DFT results

crystal  space group  case  expt.  functional  result
CuMgO2  C2/m  temperature: 300  -  Boltzmann equation in PET-MAD, on a structure that the potential relaxed and DFT didn't  share of the lattice thermal conductivity that is tunnelling between modes at 300 K by the Boltzmann equation in a learned potential 2.24 %; share of the heat-carrying phonons' scattering that is by four-phonon collisions at 300 K by the Boltzmann equation in a learned potential 7.3 %; free path beyond which half of the heat is carried at 300 K by the Boltzmann equation in a learned potential 27.5 nm; lattice thermal conductivity along a at 300 K by the Boltzmann equation in a learned potential 12.28 W/(m K); lattice thermal conductivity along b at 300 K by the Boltzmann equation in a learned potential 17.08 W/(m K); lattice thermal conductivity along c at 300 K by the Boltzmann equation in a learned potential 14.00 W/(m K)
monoclinic CaB2O4  C2/c  -  -  hybrid DFT (HSE06)  computed band gap 7.17 eV
monoclinic AlTiO2(BO3)  P2_1/c  -  -  r²SCAN+U  volume 9.3 Å³ per atom
monoclinic NdWBO6  P2_1  -  -  r²SCANh  electronic permittivity 3.67; lowest optical vibration at Γ 62 cm⁻¹; highest vibration at Γ, with the longitudinal shift 1496 cm⁻¹
SnSeS  R3m  (01-18) surface  -  r²SCAN+rVV10  surface energy 0.36 J/m²
Li2FeInO4  I-4m2  -  -  r²SCAN+U  net moment 0.00 μB per atom
rhombohedral SbTe4  R-3m  -  -  rev-vdW-DF2  volume 32.2 Å³ per atom
rhombohedral Cu6V2SeS7  R3m  -  -  r²SCAN+rVV10  density 4.24 g/cm³; energy above competing phases 1 meV/atom; cohesive energy 4.36 eV/atom
rhombohedral LiZr2RhIrCuSn2  R3m  temperature: 600, bands: hse06, carriers: holes, doping: 19  -  AMSET without the carriers' screening of phonons (r²SCAN's bands fitted to HSE06's, with spin-orbit coupling)  Seebeck coefficient with 10¹⁹ holes per cm³ at 600 K by AMSET 596 μV/K; peak power factor with holes at 600 K by AMSET 93.6 μW/(cm K²); peak power factor with holes at 600 K by AMSET along the best axis 96.1 μW/(cm K²); ratio of the best axis's peak power factor with holes at 600 K by AMSET to the worst axis's at that doping 1.0; peak figure of merit with holes at 600 K for an assumed lattice 2.39
LiNbO2  P63/mmc  temperature: 300  -  hybrid DFT (HSE06)  lattice thermal conductivity in its best direction at 300 K by the Boltzmann equation in HSE06 23.50 W/(m K); mean lattice thermal conductivity with one isotope of each element at 300 K by the Boltzmann equation in HSE06 17.43 W/(m K); share of the heat-carrying phonons' scattering that is by four-phonon collisions at 300 K by the Boltzmann equation in HSE06 19.8 %; free path beyond which half of the heat is carried at 300 K by the Boltzmann equation in HSE06 19.2 nm; lattice thermal conductivity along a at 300 K by the Boltzmann equation in HSE06 23.50 W/(m K); lattice thermal conductivity along b at 300 K by the Boltzmann equation in HSE06 23.50 W/(m K)
cubic Sc4SnSb3  Pm-3m  -  -  DFT (r2SCAN)  net moment 0.00 μB per atom
orthorhombic DyAlWO6  Pna2_1  temperature: 300  -  hybrid DFT (HSE06)  lattice thermal conductivity along c at 300 K by the Boltzmann equation in HSE06 7.88 W/(m K)
cubic Y2O3  Ia-3  -  density 5.03 g/cm³ (cubic, X-ray density), cohesive energy 7.27 eV per atom (cubic, atomization enthalpy at 298 K, thermochemical cycle)  DFT (r2SCAN)  density 5.02 g/cm³; energy above competing phases -549 meV/atom; cohesive energy 7.21 eV/atom
BiScS3  Pnma  -  -  r²SCANh  computed band gap 2.45 eV
orthorhombic HgNiMn2O6  Cmcm  -  -  r²SCAN+U  density 6.38 g/cm³; energy above competing phases 56 meV/atom
orthorhombic KGeNbO5  Pna2_1  start: r²SCAN  -  G0W0 from r²SCAN  least direct gap by G0W0 from r2SCAN 5.86 eV; excess of the least direct gap over the band gap by G0W0 from r2SCAN 0.02 eV